Simulation summary

Calculations on the complex formed by a sulfur-for-oxygen substitution and a tungsten-for-hafnium substitution (SO–WHf) in monoclinic HfO₂ [P2₁/c] (+2 charge state, on the oxygen site with 3 hafnium neighbors between 2.04 and 2.14 Å) with r²SCAN (remark: such values missed their lab check) yield an initial-state O 1s ΔBE referenced to the defect-free host (1 atom, distance to defect center 2.1 Å, algebraic minimum over 2 nonequivalent sites at that distance) of 0.64 eV, an O 1s BE shift vs. defect-free bulk in the initial-state approximation (single atom 2.1 Å from the defect centre, higher-valued of 2 environments at this distance) of 0.99 eV, an initial-state O 1s ΔBE referenced to the defect-free host (1 atom, distance to defect center 2.2 Å, algebraic minimum over 2 nonequivalent sites at that distance) of 0.90 eV, an O 1s BE shift vs. defect-free bulk in the initial-state approximation (single atom 2.2 Å from the defect centre, higher-valued of 2 environments at this distance) of 1.74 eV, an O 1s initial-state CLS (binding-energy scale, perfect-crystal reference) of one atom at a distance of 2.8 Å from the defect centre of 1.36 eV and an O 1s initial-state CLS (binding-energy scale, perfect-crystal reference) of one atom at a distance of 3.0 Å from the defect centre of 1.23 eV.
With r²SCAN, we obtain for the complex formed by a silicon-for-zirconium substitution and a strontium-for-zirconium substitution (SiZr–SrZr) in baddeleyite (ZrO₂) (q = -2) (remark: such values missed their lab check) an O 1s initial-state CLS (binding-energy scale, perfect-crystal reference) of one atom at a distance of 0.5 Å from the defect centre of -0.48 eV, an O 1s initial-state CLS (binding-energy scale, perfect-crystal reference) of one atom at a distance of 2.7 Å from the defect centre of 0.26 eV, an initial-state O 1s ΔBE referenced to the defect-free host (1 atom, distance to defect center 2.8 Å, algebraic minimum over 2 nonequivalent sites at that distance) of -0.79 eV, an O 1s BE shift vs. defect-free bulk in the initial-state approximation (single atom 2.8 Å from the defect centre, higher-valued of 2 environments at this distance) of -0.41 eV, an initial-state O 1s ΔBE referenced to the defect-free host (1 atom, distance to defect center 2.9 Å, algebraic minimum over 2 nonequivalent sites at that distance) of -0.93 eV and an O 1s BE shift vs. defect-free bulk in the initial-state approximation (single atom 2.9 Å from the defect centre, higher-valued of 2 environments at this distance) of 0.19 eV.
Calculations on the complex formed by a hafnium-for-aluminum substitution and a nitrogen-for-oxygen substitution (HfAl–NO) in α-Al₂O₃ [R3̄c] (q = 0) with r²SCAN (remark: such values missed their lab check) yield an initial-state O 1s core-level binding energy shift relative to the pristine crystal, averaged over 2 atoms at 2.2 Å from the defect center (lower value of 2 inequivalent site types at that distance) of -0.01 eV, an O 1s BE shift vs. defect-free bulk in the initial-state approximation (single atom 2.2 Å from the defect centre, higher-valued of 2 environments at this distance) of 0.24 eV, an O 1s initial-state CLS (binding-energy scale, perfect-crystal reference) of one atom at a distance of 2.3 Å from the defect centre of 0.35 eV, an O 1s initial-state CLS (binding-energy scale, perfect-crystal reference) of one atom at a distance of 2.8 Å from the defect centre of 0.00 eV, an O 1s initial-state CLS (binding-energy scale, perfect-crystal reference) of one atom at a distance of 3.0 Å from the defect centre of 0.11 eV and an O 1s initial-state CLS (binding-energy scale, perfect-crystal reference) of one atom at a distance of 3.1 Å from the defect centre of 0.00 eV.
With r²SCAN, we obtain for the complex formed by a nitrogen-for-oxygen substitution and hydrogen at an interstitial site (N_{O}–Hᵢ) in α-SnO (q = 0) (remark: such values missed their lab check) an O 1s binding-energy shift from the defect-free crystal in the initial-state approximation (average of 2 atoms 2.8 Å from the defect center) of 0.03 eV, an O 1s binding-energy shift from the defect-free crystal in the initial-state approximation (average of 2 atoms 2.9 Å from the defect center) of -0.19 eV, an O 1s binding-energy shift from the defect-free crystal in the initial-state approximation (average of 2 atoms 3.7 Å from the defect center) of -0.01 eV, an O 1s initial-state CLS (binding-energy scale, perfect-crystal reference) of one atom at a distance of 4.0 Å from the defect centre of 0.01 eV, an O 1s initial-state CLS (binding-energy scale, perfect-crystal reference) of one atom at a distance of 4.1 Å from the defect centre of 0.26 eV and an O 1s initial-state CLS (binding-energy scale, perfect-crystal reference) of one atom at a distance of 4.4 Å from the defect centre of 0.00 eV.